Calculations on P trapped at a vacancy in Ti (titanium) (space group P63/mmc) (P neighboring 12 Ti, incl. vacancy formation, μ_P from PH3 with H2 as product) with r2SCAN+rVV10 on rescaled r2SCAN geometries (remark: not checked against measurements) yield a solution energy (without zero-point energy) of -2.01 eV and a solution energy (with zero-point energy from r2SCAN) of -2.22 eV.

With RPBE on rescaled r2SCAN geometries, we obtain for S trapped at a vacancy of N in TaN (tantalum nitride) (space group P-6m2) (S adjacent to 6 Ta and 8 N, including the cost of creating the vacancy, H2S as S source with H2 as by-product, elemental reservoir for the removed N) (remark: not checked against measurements) a solution energy (without zero-point energy) of 2.76 eV and a solution energy (with zero-point energy from r2SCAN) of 2.72 eV.

With PBEsol on r2SCAN geometries, we obtain for the Li_Ti defect in TiSi2 (titanium disilicide) (space group Cmcm) (remark: not checked against measurements) a solution energy (against bulk Li and bulk Ti) of 2.27 eV.

Calculations on the Au_Pt defect in PtAl2 (platinum dialuminide) (space group Fm-3m) with r²SCAN (remark: not checked against measurements) yield a solution energy (against bulk Au and bulk Pt) of 1.37 eV.